Simulation summary

InGa4Al3N8 (space group Cm), +3% uniaxial strain along [001], other dimensions held; r²SCAN (remark: doubtful); harmonic mean of the directional hole effective masses: 0.672 m₀
ordered Ga0.2Al0.8 (space group I4/mmm); MACE-MPA-0 (machine-learned potential); V/N: 16.7 Å³/atom
Nb2CrMnP2 (space group Pmn21), +1.5% shear strain between [100] and [010]; GGA-PBEsol; average DOS within approximately ±0.4 eV of the Fermi level: 0.743 states/eV per atom; near-EF spin polarization: -16.26 %; largest atomic spin magnetic moment: 1.552 μB; strain energy Es: 1.471 meV/atom; stress in shear: 2.397 GPa
Hf3NbO8 (space group Pm-3m), at 1.5 GPa; SCAN (remark: doubtful: the average over energy may be far from the value at the Fermi level itself, and can even change the other way); average DOS within approximately ±0.4 eV of the Fermi level: 0.330 states/eV per atom